Calculated properties

compound; space group; case; method; remark; result
ferroelectric orthorhombic HfO2; -; carbon-for-oxygen substitution next to a nitrogen-for-oxygen substitution, charge 0, spin 1/2, on the O site with 4 Hf at a mean 2.18 Å and the O site with 4 Hf at a mean 2.18 Å, about C1 symmetry, nucleus: N with 1 C at 1.45 Å and 4 Hf at 2.13 to 2.53 Å, part of the defect, 1.45 Å from the atom with the most spin; DFT-HSE06; the electron may be partly the host's own; "¹⁴N principal hyperfine coupling constant (smallest in magnitude) -4.70 MHz; nitrogen-14 hyperfine interaction tensor eigenvalue with the middle absolute value -4.83 MHz; largest-magnitude principal component of the nitrogen-14 hyperfine interaction 18.2 MHz; core-polarization contribution to the ¹⁴N isotropic hyperfine coupling constant -7.14 MHz"
indium phosphide (InP); P63mc; B4 structure, fully relaxed (pure) shear in the (0001)[1-100] system; DFT-PBEsol; not checked against measurements; shear strain (engineering) at peak stress 28 %
amorphous InGaZnO4 with 6.9 OH/nm²; -; "band of the rock of SiH2 bonded to two O (mixed with the bend of OH bonded to Ga and Si; one mode per cell) at the reacting site after the step O-SiH2(NHtBu)* + H2O → O-SiH2(OH)* + tBuNH2 (earlier: SiH2(NHtBu)2 binds at O-H and loses NHtBu as tBuNH2), 1.2 nm² per periodic cell"; rev-vdW-DF2; "such values missed their lab check in r2SCAN+rVV10; one small patch, and a learned potential made the glass; the product may have lower forms"; harmonic wavenumber 648 1/cm
hydroxylated α-cristobalite SiO2(101) (single silanols, 4.9 OH/nm²); -; reaction O-H* + Nb(NtBu)(NEt2)3 → O-Nb(NtBu)(NEt2)2* + HNEt2 (first ligand exchange), A_cell = 1.63 nm²; rev-vdW-DF2//r²SCAN+rVV10; "r2SCAN+rVV10 missed its lab check on barriers; no saddle was found; the barrier from the intact adsorbed state is unknown"; overall barrier for reaction and desorption, taken as the largest uphill energy difference from any earlier to any later state 0.31 eV
amorphous InGaZnO_x (In/Ga/Zn molar ratio 4/1/1); -; "Zn atom (bonded to 5 O; 3.77 Å from the defect) at an O vacancy with one H 2.6 Å away (charge -1; as H on metal; the missing O was bonded to 3 In and 1 Zn; the metals nearest to the vacant site are Ga at 1.7 Å, In at 1.7 Å, In at 2.5 Å, In at 2.9 Å and Zn at 3.2 Å)"; DFT-r2SCAN; "such values missed their lab check; a learned potential made the glass; metals trap two of the electrons, and in HSE06 such forms are almost never as stable as charge +1"; "electric quadrupole interaction constant C_Q(⁶⁷Zn) 14.2 MHz; quadrupolar asymmetry parameter η_Q 0.70"
tantalum nitride (Ta4N5); I4/m; iridium interstitial; optB86b-vdW on r²SCAN geometries; not checked against measurements; E_sol(Ir) vs. bulk Ir 4.25 eV
bixbyite In2O3; Ia-3; Ga on In's site next to N on O's site, charge 0, spin 1/2, on the In site with 6 O at a mean 2.19 Å, about C1 symmetry, nucleus: In with 5 O at 2.15 to 2.23 Å and 1 N at 2.18 Å, 2.18 Å from the atom with the most spin; DFT-HSE06; the isotropic part lacks core polarization; "¹¹⁵In isotropic hyperfine constant -186 MHz; axial hyperfine parameter b for indium-115 (with A∥ = a + 2b) -2.22 MHz"
amorphous InGaZnO_x (In/Ga/Zn molar ratio 2/1/3); -; "In atom (bonded to 5 O; to 6 O without the defect; 2.30 Å from the defect) at an O vacancy (charge 0; the missing O was bonded to 2 In and 2 Zn; nearest metals In at 1.6 Å, Zn at 1.8 Å, In at 2.3 Å, Zn at 2.5 Å and Zn at 3.4 Å)"; LAK on r²SCAN geometries; "such values missed their lab check, which had only other elements; a learned potential made the glass; the sign means little, as η is near 1"; ¹¹⁵In quadrupolar coupling constant C_Q 170 MHz
reaction of SiCl2(CH3)2 with HCl to form SiCl3CH3 and CH4 in the gas phase; -; -; PW6B95-D3(BJ)//ωB97X-D3(BJ); the same calculation in ωB97M-V missed its lab check on activation energies; ΔH‡ (298 K, singlet path, vs. separated reactants) 177.1 kJ/mol
Ga3AlP4; P-43m; Zr on Ga's site, an ordered alloy; DD-RSH-CAM; "a charge may not be stable; this method missed its lab check"; lowest charge state that is stable -1 e
gaseous BMe2(NiPr2); -; name: (diisopropylamino)dimethylborane; ωB97M-V//ωB97X-D3(BJ); not checked against measurements; adiabatic ionization potential 7.88 eV
short-circuited stack of SrO-terminated SrRuO3(001) bottom electrode, tetragonal P4mm PbTiO3 (001) film and Al(001) top electrode; -; 17 cation planes thick, ending in TiO2, cubic perovskite SrRuO3 and fcc Al strained to fit the film, abrupt single-domain model, polarized away from the top interface, reached by spontaneous reversal from the opposite polarity, planes counted from the interface that the polarization points away from; r²SCAN+rVV10; "not checked against measurements; an electrode reconstructed"; "out-of-plane polar displacement of cations relative to anions in cation layer 7 0.33 Å; out-of-plane polar displacement of cations relative to anions in cation layer 8 0.44 Å; out-of-plane polar displacement of cations relative to anions in cation layer 9 0.32 Å; out-of-plane polar displacement of cations relative to anions in cation layer 10 0.43 Å; out-of-plane polar displacement of cations relative to anions in cation layer 11 0.31 Å; out-of-plane polar displacement of cations relative to anions in cation layer 12 0.41 Å"
the reaction N2H4* → 2 NH2* on Ru(10-15) precovered with 1.8 (Cp) per nm²; -; 1.69 nm² cell; RPBE//rev-vdW-DF2; the clean surface's cell may differ in width; TS energy shift, covered minus clean surface, gas-referenced 0.48 eV
tantalum carbide (Ta2C); P-3m1; oxygen interstitial, most stable position, O coordination: 4 Ta; DFT-r2SCAN; rough, from a coarse k-mesh; V_rel 7.5 Å3
Al7BN8; Cm; carbon interstitial, ordered alloy; DD-RSH-CAM; "a lower state may be missing; this method missed its lab check on levels"; "ZPL for capture of a valence-band hole (initial charge state +1) 3.05 eV; relaxation energy for hole capture in charge state +1 1.12 eV; average phonon energy for hole capture in charge state +1 139 meV; Huang–Rhys factor S (lower bound, hole capture, q = +1) 8.1; crossing-point barrier for nonradiative multiphonon hole capture by the center in charge state +1 0.83 eV; peak emission energy E_em for hole capture at charge +1 (if radiative) 1.93 eV"
Si(100)-(2×1), with one Cl on each dimer atom; -; "etch step Cl(g) → Cl (on its neighbour Si), with the surface's C-Si (the named bond) parted (the first reaction of Cl• near the C-Si dimer bond of (*Si)2(*SiCl)CCl; C in place of the reacting Si atom), 1.18 nm² cell"; HSE06-D3(BJ)//r²SCAN+rVV10 with a ωB97M-V cluster correction; "r2SCAN+rVV10 missed its lab check on barriers; another bond may react more easily; semilocal DFT tends to lower or remove radicals' barriers; the etchant has already bound at the start; the saddle may be that of another motion; without the halogen atom's spin-orbit coupling"; energy of the transition state relative to the isolated reactants -0.15 eV